a free-standing (011) film of 8 cation layers cut from polar orthorhombic (Pca21) Hf0.5Zr0.5O2, polar axis c, Hf and Zr in alternate planes, with 1 × (NH2⁻ added on the positive face and H⁺ added on the negative face) per 37 Å² cell | r2SCAN+rVV10 (remark: not checked against measurements) | bond length averaged over cation layer 7 counting inward from the face toward which the polarization points: 2.146 Å | bond length averaged over cation layer 8 counting inward from the face toward which the polarization points: 2.087 Å
freestanding (011)-oriented ZrO<sub>2</sub> thin film 8 cation layers thick, cut from the ferroelectric orthorhombic Pca2_1 phase, c is the polar axis, positive surface N-doped and negative surface F-doped, each on 1 of its O sites per 38 Å² cell | r2SCAN+rVV10 (remark: not checked against measurements) | bond length averaged over cation layer 7 counting inward from the face toward which the polarization points: 2.149 Å | bond length averaged over cation layer 8 counting inward from the face toward which the polarization points: 2.087 Å